DFT-r2SCAN gives HfNb2N in P4/nmm a lowest zone-centre optic mode frequency (negative when imaginary) of 69.84 1/cm. SevenNet-l3i5 (machine-learned potential) predicts that tetragonal Ba$_2$Pd$_4$AuP$_3$ in P$\bar{4}$m2, tetragonal has a lowest zone-centre optic mode frequency (negative when imaginary) of -69.16 1/cm. MACE-MPA-0 (machine-learned potential) predicts that trigonal CrWMo$_2$C$_2$N$_2$ in P$\bar{3}$m1, trigonal has a lowest zone-centre optic mode frequency (negative when imaginary) of 54.41 1/cm. SevenNet-0 (machine-learned potential) gives NaSc2SbO6 in R3, rhombohedral a lowest zone-centre optic mode frequency (negative when imaginary) of 137.6 1/cm. PET-OMat-S (machine-learned potential) predicts that hexagonal Ta$_2$WN$_3$ in P$\bar{6}$, hexagonal has a lowest zone-centre optic mode frequency (negative when imaginary) of 146.7 1/cm. PET-OMat-S (machine-learned potential) gives CoPt2PdGe4 in Pm a lowest zone-centre optic mode frequency (negative when imaginary) of 64.13 1/cm. rev-vdW-DF2 predicts that ReSSe in P3m1 has a lowest zone-centre optic mode frequency (negative when imaginary) of 15.89 1/cm. PET-OMAD-S (machine-learned potential) predicts that trigonal Au$_4$Ga$_3$Bi$_3$ in P3m1, trigonal has a lowest zone-centre optic mode frequency (negative when imaginary) of 13.87 1/cm. DFT (LDA) gives triclinic BiSb$_3$P$_4$Te$_4$ in P1, triclinic a lowest zone-centre optic mode frequency (negative when imaginary) of 24.21 1/cm. DFT (LDA) predicts that rhombohedral BaNiBr$_6$ in R$\bar{3}$m, rhombohedral has a lowest zone-centre optic mode frequency (negative when imaginary) of -27.45 1/cm. SevenNet-l3i5+D3(BJ) (machine-learned potential) gives monoclinic C$_{14}$Cl$_8$S$_2$ in P2$_1$/c, monoclinic a lowest zone-centre optic mode frequency (negative when imaginary) of 20.01 1/cm. MACE-MPA-0 (machine-learned potential) predicts that tetragonal Au$_3$TaTe$_4$ in P$\bar{4}$2m, tetragonal (remark: doubtful: it relaxed to a cell whose proportions differ from the given one's by over 8%) has a lowest zone-centre optic mode frequency (negative when imaginary) of -25.46 1/cm. SevenNet-l3i5+D3(BJ) (machine-learned potential) predicts that tetragonal HfSnSi$_2$O$_8$ in I$\bar{4}$m2, tetragonal has a lowest zone-centre optic mode frequency (negative when imaginary) of 131.9 1/cm. PET-OMat-S (machine-learned potential) gives Na2MnS2 in Ibam (remark: not the ground state) a lowest zone-centre optic mode frequency (negative when imaginary) of 55.16 1/cm. MACE-MPA-0 (machine-learned potential) gives tetragonal TaNi$_6$Sb in P4/mmm, tetragonal a lowest zone-centre optic mode frequency (negative when imaginary) of 91.21 1/cm. MACE-MPA-0 (machine-learned potential) predicts that trigonal NiAu$_2$InBi in P3m1, trigonal has a lowest zone-centre optic mode frequency (negative when imaginary) of 17.48 1/cm.